First-principles data

We ran r2SCAN + Landauer transport on Al at the Σ19 (331)[1-10] symmetric tilt grain boundary in fcc Cu (substituting for Cu, 3.59 solute atoms per nm²) (remark: this method missed its lab check on pure metals' clean boundaries; may not be converged) and found that its ΔRA relative to the clean boundary is 0.081 fΩ m², its area-specific resistance is 0.336 fΩ m², its mean electron reflection probability is 28.0 % and its area-normalised Landauer conductance, G/A is 0.8325 ×10¹⁵ S/m². We ran r2SCAN + Landauer transport on F at the Σ5 (001) twist grain boundary in fcc Ir (substituting for Ir, 1.35 solute atoms per nm²) (remark: this method missed its lab check on pure metals' clean boundaries; may not be converged) and found that its ΔRA relative to the clean boundary is 0.050 fΩ m², its area-specific resistance is 0.654 fΩ m², its mean electron reflection probability is 57.0 % and its area-normalised Landauer conductance, G/A is 0.8716 ×10¹⁵ S/m². When Si at the Σ7(321)[-111] symmetric tilt GB in bcc W (substitutional at W site, 5.32 solute atoms/nm²) is calculated with PBEsol with spin–orbit coupling + Landauer transport (remark: the same calculation in r2SCAN missed its lab check on pure metals' clean boundaries; the solute changed the boundary's structure; may not be converged), the ΔRA relative to the clean boundary is 0.48 fΩ m², the area-specific resistance is 1.76 fΩ m², the mean electron reflection probability is 57.8 % and the area-normalised Landauer conductance, G/A is 0.3278 ×10¹⁵ S/m². When the bcc Mo Σ9 (114)[1-10] symmetrical tilt grain boundary containing Sc (substitutional at Mo site, 2.37 solute atoms/nm²) is calculated with r2SCAN + Landauer transport (remark: this method missed its lab check on pure metals' clean boundaries; may not be converged), the ΔRA relative to the clean boundary is 0.005 fΩ m², the area-specific resistance is 0.895 fΩ m², the mean electron reflection probability is 52.4 % and the area-normalised Landauer conductance, G/A is 0.5851 ×10¹⁵ S/m². We ran PBEsol + Landauer transport on the Σ11 (113)[1-10] symmetric tilt grain boundary in L1₂ Al3Sc with Cu at the Al site (areal solute density 1.81 atoms/nm²) (remark: the same calculation in r2SCAN missed its lab check on pure metals' clean boundaries; the solute hardly binds there; the solute's site lies off the boundary plane; may not be converged) and found that its ΔRA relative to the clean boundary is 0.14 fΩ m², its area-specific resistance is 1.85 fΩ m², its mean electron reflection probability is 51.6 % and its area-normalised Landauer conductance, G/A is 0.2783 ×10¹⁵ S/m². We ran LAK + Landauer transport on Ta at the Σ3 (111)[1-10] symmetric tilt grain boundary (coherent twin) in fcc Rh (substituting for Rh, 5.33 solute atoms per nm²) (remark: the same calculation in r2SCAN missed its lab check on pure metals' clean boundaries; may not be converged) and found that its ΔRA relative to the clean boundary is 0.286 fΩ m², its area-specific resistance is 0.353 fΩ m², its mean electron reflection probability is 44.1 % and its area-normalised Landauer conductance, G/A is 1.248 ×10¹⁵ S/m². When NiAl (CsCl prototype) with Ni replaced by Ti at the Σ5 [001](210) STGB (areal solute density 2.73 atoms/nm²) is calculated with r2SCAN + Landauer transport (remark: this method missed its lab check on pure metals' clean boundaries; may not be converged), the ΔRA relative to the clean boundary is 0.607 fΩ m², the area-specific resistance is 1.42 fΩ m², the mean electron reflection probability is 59.2 % and the area-normalised Landauer conductance, G/A is 0.4155 ×10¹⁵ S/m². When Cu solute at the fcc Al Σ3 (112)[1-10] STGB (substitutional at Al site, 1.28 solute atoms/nm²) is calculated with r2SCAN + Landauer transport (remark: this method missed its lab check on pure metals' clean boundaries; the solute changed the boundary's structure; may not be converged), the ΔRA relative to the clean boundary is -0.028 fΩ m², the area-specific resistance is 0.311 fΩ m², the mean electron reflection probability is 30.6 % and the area-normalised Landauer conductance, G/A is 0.9836 ×10¹⁵ S/m². When W substituting for Si at the (101) twin boundary in MnP-type NiSi (0.99 solute atoms per nm²) is calculated with PBEsol + Landauer transport (remark: the same calculation in r2SCAN missed its lab check on pure metals' clean boundaries; a lower structure may exist; may not be converged), the ΔRA relative to the clean boundary is 0.21 fΩ m², the area-specific resistance is 1.82 fΩ m², the mean electron reflection probability is 53.5 % and the area-normalised Landauer conductance, G/A is 0.2939 ×10¹⁵ S/m².